DD-PBE0 + transition-state theory with r2SCAN prefactors gives interstitial H in amorphous In-Si-Zn oxide (In:Si:Zn = 3:1:2) (145-atom sample no. 4) (remark: a learned potential made the glass; the activation energy is too high, to judge by measurements on In-Ga-Zn oxides) a log10 D (cm²/s) at 100 °C, q = +1 of -16.5, a log10 D (cm²/s) at 200 °C, q = +1 of -13.3, a log10 D (cm²/s) at 300 °C, q = +1 of -11.3 and a log10 D (cm²/s) at 400 °C, q = +1 of -9.9.
r2SCAN + transition-state theory gives H_i defect in amorphous Ga-Zn oxide, cation ratio Ga:Zn = 1:1 (sample mean) (remark: a learned potential made the glass; the activation energy is too high, to judge by measurements) a base-10 logarithm of the defect diffusivity in cm²/s at 100 °C, Fermi energy at the conduction band edge, with trapping at charge -1 of -16.2.
DD-PBE0 + transition-state theory with r2SCAN prefactors predicts that H_i defect in amorphous In-Si oxide, cation ratio In:Si = 14:1 (simulation cell of 152 atoms, sample ID 2) (remark: a learned potential made the glass; the activation energy is too high, to judge by measurements on In-Ga-Zn oxides) has a log10 D (cm²/s) at 100 °C, q = +1 of -16.7, a log10 D (cm²/s) at 200 °C, q = +1 of -13.7, a log10 D (cm²/s) at 300 °C, q = +1 of -11.6 and a log10 D (cm²/s) at 400 °C, q = +1 of -10.2.
DD-PBE0 + transition-state theory with r2SCAN prefactors gives H interstitial in amorphous In-Ga-Zn-O (In:Ga:Zn = 4:1:1) (simulation cell of 174 atoms, sample ID 7) (remark: a learned potential made the glass; the activation energy is too high, to judge by measurements; corrected for the glass's own relaxation) a log10 D (cm²/s) at 100 °C, q = +1 of -14.1, a log10 D (cm²/s) at 200 °C, q = +1 of -11.5, a log10 D (cm²/s) at 300 °C, q = +1 of -9.8 and a log10 D (cm²/s) at 400 °C, q = +1 of -8.7.
HSE06 (relaxed in HSE06) + transition-state theory with r2SCAN prefactors predicts that H interstitial in amorphous In-Sn-Zn-O (In:Sn:Zn = 3:1:2) (simulation cell of 145 atoms, sample ID 6) (remark: a learned potential made the glass; the activation energy is too high, to judge by measurements on In-Ga-Zn oxides) has a log10 D (cm²/s) at 100 °C, q = +1 of -16.1, a log10 D (cm²/s) at 200 °C, q = +1 of -13.0, a log10 D (cm²/s) at 300 °C, q = +1 of -10.9 and a log10 D (cm²/s) at 400 °C, q = +1 of -9.5.
r2SCAN + transition-state theory gives interstitial H in amorphous In-Hf-Zn oxide (In:Hf:Zn = 3:1:2) (145-atom sample no. 2) (remark: a learned potential made the glass; the activation energy is too high, to judge by measurements on In-Ga-Zn oxides) a log10 D (cm²/s) at 100 °C, q = +1 of -15.6, a log10 D (cm²/s) at 200 °C, q = +1 of -12.6, a log10 D (cm²/s) at 300 °C, q = +1 of -10.6 and a log10 D (cm²/s) at 400 °C, q = +1 of -9.2.